When ZrTi2CdIn2 in I4/mmm is calculated with r2SCAN+SOC, the ΔH_f is -0.23 eV/atom.